Formula; Case; Theory; Remark; Pair binding energy (positive = bound) for Fermi level at the host's own trapped hole's level [eV]
monoclinic HfO2; indium–yttrium defect pair (In(Hf)–Y(Hf)); HSE06; "the host may rearrange around In_Hf–Y_Hf(0); the host may rearrange around In_Hf(+1); the host may rearrange around Y_Hf(+1)"; 0.76